Computed values

orthorhombic SnSiO4 [Cmmm] | PBEsol | strong-absorption onset (α = 10 μm⁻¹): 4.346 eV | reflectance at 589 nm: 12.36 % | n(589 nm): 2.084 | imaginary part of the refractive index at 589 nm: 0.000 | n(193 nm): 2.361 | imaginary part of the refractive index at 193 nm: 0.562
rhombohedral ZnCdC2N4 [R-3m], superlattice, 1/1 stacking | BEEF-vdW | strong-absorption onset (α = 10 μm⁻¹): 3.751 eV | reflectance at 589 nm: 15.82 % | n(589 nm): 2.321 | imaginary part of the refractive index at 589 nm: 0.000 | n(193 nm): 2.080 | imaginary part of the refractive index at 193 nm: 1.059